Computed values

KAg2NbSe4 (space group Ama2, No. 40); r²SCAN+rVV10; ΔEf: -0.73 eV/atom
Gd2Zn (space group I4/mmm); r²SCAN; ΔEf: -0.24 eV/atom